{"formula": "Ni2Sc7Te2", "sg": "No. 44", "xc": "SevenNet-l3i5 (machine-learned potential)", "heat of formation [eV atom⁻¹]": -0.67}
{"formula": "Ta2Nb3Au", "sg": "Cmmm", "xc": "r2SCAN+rVV10", "heat of formation [eV atom⁻¹]": -0.04}
{"formula": "CoCuNbRh", "sg": "No. 216", "xc": "MACE-MPA-0 (machine-learned potential)", "heat of formation [eV atom⁻¹]": -0.16}
{"formula": "KLiPb2S3", "sg": "No. 8", "xc": "DFT-r2SCAN", "heat of formation [eV atom⁻¹]": -0.95}
{"formula": "C2HfV2", "sg": "No. 71", "xc": "WC", "heat of formation [eV atom⁻¹]": -0.74}
{"formula": "Cl6LuNa3", "sg": "No. 148", "xc": "DFT-PBEsol", "heat of formation [eV atom⁻¹]": -2.03}
{"formula": "RbKMgSnTe4", "sg": "P422", "xc": "DFT-HSE06", "heat of formation [eV atom⁻¹]": -0.86}
{"formula": "carbon ditelluride", "sg": "No. 167", "xc": "r2SCAN+D3(BJ)", "heat of formation [eV atom⁻¹]": 1.13}
{"formula": "Se4TiZr", "sg": "No. 10", "xc": "rev-vdW-DF2", "heat of formation [eV atom⁻¹]": -1.24}
{"formula": "AsCu3S4", "sg": "No. 215", "lab value": "AsCu3S4 (phase not stated): formation enthalpy -172.2 kJ/mol (298 K, EMF)", "xc": "DFT-HSE06", "remark": "doubtful: it includes the strain energy of another functional's geometry", "heat of formation [eV atom⁻¹]": -0.25}
{"formula": "BiPSiZn", "sg": "No. 9", "xc": "MACE-MPA-0 (machine-learned potential)", "heat of formation [eV atom⁻¹]": 0.00}
{"formula": "NiSn4", "sg": "No. 152", "xc": "BEEF-vdW", "heat of formation [eV atom⁻¹]": -0.04}
{"formula": "Hg3Cd5S7Se", "sg": "P3m1", "xc": "DFT-r2SCAN", "heat of formation [eV atom⁻¹]": -0.56}
{"formula": "barium manganite", "sg": "No. 164", "xc": "OFR2", "remark": "not the ground state; doubtful: it includes the strain energy of another functional's geometry", "heat of formation [eV atom⁻¹]": -2.44}
{"formula": "silver antimony sulfide", "sg": "No. 28", "lab value": "AgSbS2 (phase not stated): formation enthalpy -0.267 eV/atom (298 K, EMF)", "xc": "TM", "remark": "doubtful: it includes the strain energy of another functional's geometry", "heat of formation [eV atom⁻¹]": -0.19}
{"formula": "Ge2Ni2Ru5Si2", "sg": "No. 156", "xc": "mBEEF", "remark": "doubtful: it includes the strain energy of another functional's geometry", "heat of formation [eV atom⁻¹]": -0.26}
{"formula": "AgGeZr", "sg": "No. 139", "xc": "DFT-HSE06", "remark": "doubtful: it includes the strain energy of another functional's geometry", "heat of formation [eV atom⁻¹]": -0.54}
{"formula": "ZrCu4Mg", "sg": "F-43m", "xc": "PET-OMat-S (machine-learned potential)", "heat of formation [eV atom⁻¹]": -0.15}
{"formula": "Al8As3P5", "sg": "No. 38", "case": "54% unlike-species pairs, Amm2 ordering", "xc": "DFT-HSE06", "heat of formation [eV atom⁻¹]": -0.69}
{"formula": "CuScO2", "sg": "Fdd2", "xc": "MACE-MPA-0 (machine-learned potential)", "heat of formation [eV atom⁻¹]": -2.25}
{"formula": "CuGa2Te4", "sg": "No. 111", "xc": "DFT (LDA)", "remark": "doubtful: it includes the strain energy of another functional's geometry", "heat of formation [eV atom⁻¹]": -0.12}
{"formula": "AlPSiS", "sg": "P3m1", "xc": "rSCAN", "remark": "doubtful: it includes the strain energy of another functional's geometry", "heat of formation [eV atom⁻¹]": -0.62}
{"formula": "Hf2Te6Ti", "sg": "No. 12", "xc": "HSE06+D3(BJ)", "remark": "doubtful: it includes the strain energy of another functional's geometry", "heat of formation [eV atom⁻¹]": -0.90}
{"formula": "C2N2Se3", "sg": "No. 62", "xc": "r2SCAN+D4", "remark": "doubtful: it includes the strain energy of another functional's geometry", "heat of formation [eV atom⁻¹]": 0.44}